{"formula": "MoP2", "sg": "C2/m", "xc": "GGA-PBEsol", "Debye temperature from elastic constants [K]": 617.6}
{"formula": "As2 O2 Se1 Sr2 Te2", "sg": "C2/m", "xc": "HSE", "calculated electronic band gap [eV]": 1.2}
{"formula": "CsRb2At3", "sg": "P-3m1", "case": "+1% biaxial strain in the (0001) plane", "xc": "MS0", "volume per atom [Å³/atom]": 58}
{"formula": "RbPbSbBr5Cl", "sg": "P1", "xc": "GGA-PBEsol", "largest normal-mode wavenumber at the simulation cell's Brillouin-zone center [cm⁻¹]": 197.7, "mixing energy relative to RbPbSbCl6 and RbPbSbBr6 in the P312 structure [meV atom⁻¹]": -0.212}
{"formula": "TaMo5", "sg": "C2/m", "xc": "EAM (force field)", "Voigt–Reuss–Hill shear modulus [GPa]": 113.8, "E_VRH [GPa]": 297.1, "polycrystalline Poisson's ratio ν (Hill average)": 0.306, "longitudinal wave speed c_L in a polycrystal [km/s]": 5.954, "polycrystalline transverse sound velocity [km/s]": 3.149, "Debye temperature from elastic constants [K]": 416.4}
{"formula": "B1 Ni3 Zr1", "sg": "Pm-3m", "xc": "HSE", "volume per atom [Å³/atom]": 12}
{"formula": "Al2 C1 In1 N1 O1", "sg": "R-3m", "xc": "GGA-PBEsol", "Voigt–Reuss–Hill shear modulus [GPa]": 92.74, "E_VRH [GPa]": 235.8, "C11 [GPa]": 328.1, "C12 [GPa]": 118.8, "C13 [GPa]": 103.7, "C33 [GPa]": 252.2}
{"formula": "Ge1 Mg1 Te2", "sg": "R-3m", "xc": "GGA-PBEsol", "lowest Γ-point phonon frequency excluding acoustic modes (imaginary reported as negative) [cm⁻¹]": 71.38}
{"formula": "Ca1 I3 In1", "sg": "Cmcm", "xc": "r²SCAN", "ρ [g/cm3]": 4.421, "average distance from each atom to its closest neighbor [Å]": 3.184, "lattice constant a [Å]": 4.561, "lattice parameter b [Å]": 15.11, "c-axis lattice parameter [Å]": 11.68, "I-site bond distance averaged over the first neighbor shell [Å]": 3.199}
{"formula": "δ′-Ti2N", "sg": "I41/amd", "case": "+2% biaxial strain in the (001) plane, other dimensions held", "xc": "PET-OMat-S (machine-learned potential)", "energy relative to the unstrained structure [meV atom⁻¹]": 14.78, "mean in-plane normal stress in the tension-positive convention [GPa]": 8.581}
{"formula": "In3Te4", "sg": "R-3m", "case": "+0.75% uniaxial strain along [1-100]", "xc": "r2SCAN+D3(BJ)", "DOS within ~0.2 eV of E_F [states/eV per atom]": 0.203, "energy relative to the unstrained structure [meV atom⁻¹]": 0.336, "uniaxial stress σ (positive in tension) [GPa]": 0.417}
{"formula": "Cd3 P3 S2 Sc3 Se1", "sg": "Cm", "xc": "PET-OMat-S (machine-learned potential)", "volume per atom [Å³/atom]": 27}
{"formula": "Se4 Sn1 Sr3", "sg": "Cmmm", "xc": "M05-2X", "calculated electronic band gap [eV]": 4.7}
{"formula": "Mg2 Ni1 O3", "sg": "Immm", "case": "-1.5% uniaxial strain parallel to [100]", "xc": "HSE", "largest normal-mode wavenumber at the simulation cell's Brillouin-zone center [cm⁻¹]": 586.7, "maximum spin magnetic moment on a single atom [μ_B]": 1.716, "energy relative to the unstrained structure [meV atom⁻¹]": 2.095, "uniaxial stress σ (positive in tension) [GPa]": -4.918}
{"formula": "Al6 Co4 Nb1 Ta1", "sg": "I4/mmm", "xc": "HISS", "volume per atom [Å³/atom]": 13}
{"formula": "Mg2 O4 Si1", "sg": "Cmc21", "case": "(001) biaxial strain, ε = +1.2%", "xc": "SevenNet-l3i5 (machine-learned potential)", "energy relative to the unstrained structure [meV atom⁻¹]": 2.499, "mean in-plane normal stress in the tension-positive convention [GPa]": 3.616}